[r2SCAN on r2SCAN+rVV10 geometries] hydrogenated amorphous silicon carbide (SiC:H) with 42% H (modelled as Si40C44H60), reaction Si-Si + H2O → Si-OH + H-Si of one molecule with one Si-Si bond, at one 2.4 Å bond picked for a low transition state, with the attacked Si bonded to 3 C and 1 Si, and the leaving Si to 3 C and 1 Si at angles of 96°, 101° and 118° to the bond (remark: not checked against measurements; the glass is a bond-switching model): pre-reaction complex (PRC) formation energy from the free gas molecule and the empty glass host = -0.25 eV
[rev-vdW-DF2 on r2SCAN+rVV10 geometries] porous organosilicate glass (SiCOH) with two methyl groups to three Si (modelled as Si27C18O45H54), reaction Si-CH3 + HCl → Si-Cl + CH4 of one molecule with one Si-CH3 bond, at one 1.84 Å bond picked as typical, with the attacked Si bonded to 3 O and 1 C, and the leaving C to 3 H and 1 Si at angles of 111°, 111° and 112° to the bond (remark: not checked against measurements; the glass is a bond-switching model): pre-reaction complex (PRC) formation energy from the free gas molecule and the empty glass host = -0.31 eV
[r2SCAN+rVV10] amorphous SiCN:H with a hydrogen content of 39 at.% (simulation cell Si36N22C28H54), reaction Si-C + H2S → Si-SH + H-C of one molecule with one Si-C bond, one site picked for a low-lying TS, d(Si–C) = 1.92 Å, attacked Si bound to 2 N + 2 C, leaving C to 1 H + 3 Si, ∠Si–C–X = 93°, 102°, 146° (remark: not checked against measurements; the glass is a bond-switching model): pre-reaction complex (PRC) formation energy from the free gas molecule and the empty glass host = -0.46 eV